Calculations on Hf2FeIn (P4/mmm) with hybrid DFT (HSE06) (remark: doubtful: it includes the strain energy of another functional's geometry) yield a formation energy from the elements of -0.09 eV/atom.
Calculations on TaW2Mo5 (P42/mmc) with PET-OMat-S (machine-learned potential) yield a formation energy from the elements of -0.07 eV/atom.
With vdW-DF-cx, we obtain for Fe4O5 (Cmcm) (remark: not the ground state; doubtful: it includes the strain energy of another functional's geometry) a formation energy from the elements of -1.29 eV/atom.
With AM05, we obtain for NaLaTi2O6 (P4/mmm) (remark: doubtful: it includes the strain energy of another functional's geometry) a formation energy from the elements of -3.16 eV/atom.
Calculations on CsSnBiBr6 (P-31m) with hybrid DFT (HSE06) yield a formation energy from the elements of -1.07 eV/atom.
With rVV10, we obtain for C8H2Br4O4 (C2/m) a formation energy from the elements of -0.46 eV/atom.
With DFT (r2SCAN), we obtain for Ag2SiTe3 (Imm2) a formation energy from the elements of -0.08 eV/atom.
With BEEF-vdW, we obtain for Re3PtS4Te4 (R3m) (remark: doubtful: it includes the strain energy of another functional's geometry) a formation energy from the elements of -0.29 eV/atom.
With DFT (PBEsol), we obtain for Cs2CdGeO4 (I-4) a formation energy from the elements of -1.63 eV/atom.
Calculations on Sc4Ag2CuAl (R-3m) with MS-PBEl (remark: doubtful: it includes the strain energy of another functional's geometry) yield a formation energy from the elements of -0.36 eV/atom.
Calculations on CSi5 (C222) with DFT-LDA (remark: doubtful: it includes the strain energy of another functional's geometry) yield a formation energy from the elements of 0.19 eV/atom.
Calculations on In2Al4As5Sb (P3m1) with rSCAN yield a formation energy from the elements of -0.45 eV/atom.
Calculations on TaMoCo5Pt (P1) with DFT (r2SCAN) (remark: doubtful) yield a formation energy from the elements of -0.10 eV/atom.
Calculations on Au8In2Sb (C2/m) with DFT (PBEsol) yield a formation energy from the elements of -0.05 eV/atom.
Calculations on VRe8 (I4/mmm) with r2SCAN+SOC yield a formation energy from the elements of 0.12 eV/atom.
With r2SCAN+SOC, we obtain for Sr2AuSn (Amm2) a formation energy from the elements of -0.73 eV/atom.
With hybrid DFT (HSE06), we obtain for Sc2CoGaGe (C2/m) a formation energy from the elements of -0.61 eV/atom.
Calculations on YCuO3 (R-3c) with MS-B86bl (remark: doubtful: it includes the strain energy of another functional's geometry) yield a formation energy from the elements of -1.89 eV/atom.
With BEEF-vdW, we obtain for K4AuI2Cl (Imma) (remark: doubtful: it includes the strain energy of another functional's geometry) a formation energy from the elements of -1.48 eV/atom.
Calculations on W3VMn8 (P3m1) with DFT (PBEsol) yield a formation energy from the elements of -0.15 eV/atom.
Calculations on Mg4TaNbO9 (P3c1) with DFT (r2SCAN) yield a formation energy from the elements of -3.10 eV/atom.
With MACE-MPA-0 (machine-learned potential), we obtain for Zr3Ni3Al2Ga (Amm2) a formation energy from the elements of -0.65 eV/atom.
Calculations on Sr2ScNbO6 (P4/mbm) with hybrid DFT (HSE06) yield a formation energy from the elements of -3.23 eV/atom.
With hybrid DFT (HSE06), we obtain for Ni4AgCu (Amm2) (remark: doubtful) a formation energy from the elements of 0.05 eV/atom.